[LDA] ZnIrFeTa in #216: density of states N(E) averaged over approximately EF ± 0.2 eV = 0.203 states/eV per atom, mean magnitude of the group velocity on the Fermi surface = 2.610 10⁵ m/s, modulus of rigidity (Hill average) = 107.7 GPa, Young's modulus E in the Hill approximation = 285.5 GPa, C11 = 372.7 GPa, C12 = 221.9 GPa
[WC] ZrTiSi2 in #12: density of states N(E) averaged over approximately EF ± 0.2 eV = 0.557 states/eV per atom, mean magnitude of the group velocity on the Fermi surface = 4.186 10⁵ m/s